* TiSi [P4/mmm], on the lattice of TiAl: r²SCAN mean distance to the nearest neighbour 2.816 Å, mean distance from the Si site to its 12 nearest neighbours 2.832 Å
* orthorhombic zirconium tantalum carbide (ZrTa<sub>2</sub>C) [Cmmm], biaxial ε<sub>∥</sub> = +1%, (001) plane: LDA density of states within about 0.2 eV of the Fermi level 0.562 states/eV per atom, mean Fermi velocity 3.382 10⁵ m/s
* tetragonal Au<sub>2</sub>HgSiTe<sub>4</sub> [I-42m]: MACE-MPA-0 (machine-learned potential) lowest optical phonon at the zone centre (negative if imaginary) 22.85 cm⁻¹
* rhombohedral Mg-Co-Ga compound Mg<sub>2</sub>Co<sub>3</sub>Ga [R-3m], biaxial ε<sub>∥</sub> = +2%, (0001) plane: LDA (VWN) calculated band gap 0.0 eV